At the r2SCAN+rVV10//rev-vdW-DF2 level, AlI4 adsorbed on the Al/Sc termination of Al3Sc(111) (remark: the same calculation in rev-vdW-DF2 missed its lab check; some starts fell apart, so it may be short-lived) shows a formation energy, ΔE_form, using solid Al, HI gas and H2 gas as references of -6.33 eV. According to DFT-PBEsol, Al2Ba3Ge2 (Immm) (r2SCAN structure, axes a < b < c) has a ρ₀λ product along a (constant mean free path approximation) of 21.3 ×10⁻¹⁶ Ω m², a ρλ along the b axis at constant λ of 45.3 ×10⁻¹⁶ Ω m², a resistivity–mean free path product for transport along c, constant-λ approximation of 422 ×10⁻¹⁶ Ω m² and a ρλ (constant λ, from direction-averaged σ) of 42.0 ×10⁻¹⁶ Ω m². At the rev-vdW-DF2 level, the reaction Al(CH3CH(CH3)O)Cl* → Al(CH3CH(CH3)O)* + Cl* on Al-terminated Al3Ti(110) (remark: this method puts whole depositions too far uphill) shows a reaction energy with each species adsorbed separately of 0.91 eV. According to DFT (r2SCAN), an In atom (with a share of the trapped electrons; neighbours O at 2.03, 2.23, 2.25, 2.25 and 2.30 Å; nearest metal Zn at 2.79 Å; 2.03 Å from the defect) at an O vacancy (charge 0; the missing O was bonded to 3 In and 1 Zn; nearest metals Zn at 1.6 Å, In at 2.0 Å, In at 2.2 Å, In at 2.4 Å and In at 3.6 Å) in amorphous mixed oxide of indium, gallium and zinc in the atomic proportions 5:1:3 (remark: such values missed their lab check, which had only other elements; a learned potential made the glass; it may ionize in a larger cell) has a nuclear quadrupole interaction constant C_Q(¹¹⁵In) of -163 MHz and an electric-field-gradient (EFG) asymmetry η of 0.62.